DFT results

Q: What does r2SCAN give for Th3P4 [I-43d] (temperature: 300)?
A: The r2SCAN BTE lattice thermal conductivity along c at room temperature is 4.46 W m-1 K-1.

Q: What does r2SCAN give for ordered MgSe$_{0.5}$S$_{0.5}$ [P-4m2] (temperature: 300)?
A: The r2SCAN BTE lattice thermal conductivity along c at room temperature is 17.80 W m-1 K-1.

Task: estimate the r²SCAN+rVV10 result for CsAgIn$_2$Te$_4$ [C2/c] (temperature: 300).
Answer: r2SCAN BTE lattice thermal conductivity along c at room temperature 0.26 W m-1 K-1

Q: What does r²SCAN+rVV10 give for orpiment (As2S3) [P21/c] (temperature: 300)?
A: The r2SCAN BTE lattice thermal conductivity along c at room temperature is 5.72 W m-1 K-1.
Experiment gives As2S3 (amorphous, glass) a thermal conductivity of 0.17 W/(m K).

Task: estimate the r²SCAN+rVV10 result for In$_2$MoN$_4$ [Fd-3m] (temperature: 300, grain: 20).
Answer: r2SCAN BTE lattice thermal conductivity along c at room temperature 17.54 W m-1 K-1

Task: estimate the r²SCAN+rVV10 result for CsSrAsSe4 [P212121] (temperature: 300).
Answer: r2SCAN BTE lattice thermal conductivity along c at room temperature 0.37 W m-1 K-1

Task: estimate the r2SCAN result for ZnWMoN$_4$ [R3m] (temperature: 300).
Answer: r2SCAN BTE lattice thermal conductivity along c at room temperature 5.16 W m-1 K-1 and relative increase in r²SCAN κ$_{lat}$ at room temperature on removing phonon-isotope scattering 10.7 %

Task: estimate the r²SCAN+rVV10 result for rhombohedral bismuth telluride [R-3m] (temperature: 300).
Answer: r2SCAN BTE lattice thermal conductivity along c at room temperature 0.74 W m-1 K-1
Experimentally, it has a thermal conductivity of 1.29 W/(m K) (single crystal, along c).

Task: estimate the r2SCAN result for ZnBe2Te3 [Cmc21] (temperature: 300).
Answer: r2SCAN BTE lattice thermal conductivity along c at room temperature 19.43 W m-1 K-1 and relative increase in r²SCAN κ$_{lat}$ at room temperature on removing phonon-isotope scattering 8.2 %

Q: What does r2SCAN give for AlRhO$_3$ [R3m] (temperature: 300)?
A: The r2SCAN BTE lattice thermal conductivity along c at room temperature is 47.54 W m-1 K-1.

Task: estimate the r2SCAN result for Pt$_4$AsS$_7$ [P2/m] (temperature: 300).
Answer: r2SCAN BTE lattice thermal conductivity along c at room temperature 7.55 W m-1 K-1

Task: estimate the r2SCAN result for ScNb$_3$O$_6$ [P6$_3$22] (temperature: 300).
Answer: r2SCAN BTE lattice thermal conductivity along c at room temperature 11.62 W m-1 K-1

Q: What does r2SCAN give for GaSbTe [Pnma] (temperature: 300)?
A: The r2SCAN BTE lattice thermal conductivity along c at room temperature is 2.07 W m-1 K-1.

Q: What does r2SCAN give for Ge$_3$P$_4$ [P-43m] (temperature: 300)?
A: The r2SCAN BTE lattice thermal conductivity along c at room temperature is 24.60 W m-1 K-1.

Task: estimate the r2SCAN result for ordered Ga$_{0.25}$Al$_{0.75}$As [I-42m] (temperature: 300).
Answer: r2SCAN BTE lattice thermal conductivity along c at room temperature 46.05 W m-1 K-1

Q: What does r2SCAN give for aluminum oxide [R-3] (temperature: 300)?
A: The r2SCAN BTE lattice thermal conductivity along c at room temperature is 11.55 W m-1 K-1.
As measured, Al2O3 (phase not stated) has a thermal conductivity of 0.35 W/(cm K) (along c, 298 K).

Task: estimate the r2SCAN result for LuAgMgTe3 [R3m] (temperature: 300).
Answer: r2SCAN BTE lattice thermal conductivity along c at room temperature 0.81 W m-1 K-1

Task: estimate the r²SCAN+rVV10 result for AgHg2AlTe4 [I-42m] (temperature: 300).
Answer: r2SCAN BTE lattice thermal conductivity along c at room temperature 0.46 W m-1 K-1

Task: estimate the r²SCAN+rVV10 result for TlPb$_4$LaSe$_6$ [I4$_1$/amd] (temperature: 300).
Answer: r2SCAN BTE lattice thermal conductivity along c at room temperature 0.80 W m-1 K-1

Task: estimate the r2SCAN result for BeGa$_2$O$_4$ [P2$_1$/m] (temperature: 300).
Answer: r2SCAN BTE lattice thermal conductivity along c at room temperature 14.61 W m-1 K-1

Task: estimate the r²SCAN+rVV10 result for zinc-blende germanium carbide (temperature: 300).
Answer: r2SCAN BTE lattice thermal conductivity along c at room temperature 290.98 W m-1 K-1

Task: estimate the r2SCAN result for K$_2$Ba$_4$Sn$_7$Sb$_2$O$_{24}$ [P-1] (temperature: 300).
Answer: r2SCAN BTE lattice thermal conductivity along c at room temperature 5.23 W m-1 K-1

Task: estimate the r²SCAN+rVV10 result for Y$_4$NiRh$_3$BiTe$_3$ [R3m] (temperature: 300).
Answer: r2SCAN BTE lattice thermal conductivity along c at room temperature 4.01 W m-1 K-1

Q: What does r2SCAN give for magnesium oxide (temperature: 300, grain: 20)?
A: The r2SCAN BTE lattice thermal conductivity along c at room temperature is 58.26 W m-1 K-1.
When it is measured, the thermal conductivity is 40 W/(m K) (ceramic, 293 K, dense).

Task: estimate the r2SCAN result for ordered BeGe$_{0.5}$Si$_{0.5}$N$_2$ [I-42m] (temperature: 300, grain: 20).
Answer: r2SCAN BTE lattice thermal conductivity along c at room temperature 82.90 W m-1 K-1

Q: What does r2SCAN give for CaGaAl$_3$ON$_4$ [R3m] (temperature: 300)?
A: The r2SCAN BTE lattice thermal conductivity along c at room temperature is 25.14 W m-1 K-1.

Q: What does r²SCAN+rVV10 give for Zr$_2$Ni$_2$InBi [I-42d] (temperature: 300)?
A: The r2SCAN BTE lattice thermal conductivity along c at room temperature is 9.02 W m-1 K-1.

Q: What does r²SCAN+rVV10 give for CuCdAuSiTe$_4$ [I-4] (temperature: 300)?
A: The r2SCAN BTE lattice thermal conductivity along c at room temperature is 0.36 W m-1 K-1.

Task: estimate the r2SCAN result for wurtzite magnesium sulfide (temperature: 300).
Answer: r2SCAN BTE lattice thermal conductivity along c at room temperature 42.26 W m-1 K-1

Task: estimate the r2SCAN result for ruthenium tetraphosphide [P4$_1$2$_1$2] (temperature: 300).
Answer: r2SCAN BTE lattice thermal conductivity along c at room temperature 15.14 W m-1 K-1

Task: estimate the r2SCAN result for IrPtP$_4$ [P2$_1$/c] (temperature: 300).
Answer: r2SCAN BTE lattice thermal conductivity along c at room temperature 44.04 W m-1 K-1

Task: estimate the r2SCAN result for Cu9Cd3SnSb3S13 [R3] (temperature: 300).
Answer: r2SCAN BTE lattice thermal conductivity along c at room temperature 0.71 W m-1 K-1